Calculated properties

Ru(C5H7O2)2 adsorbed on the (10-11) facet of Ru, acac: acetylacetonate by r2SCAN+rVV10//rev-vdW-DF2 (remark: the same calculation in rev-vdW-DF2 missed its lab check) → formation energy (against Ru(s), CH4(g), H2O(g) and H2(g)) 8.39 eV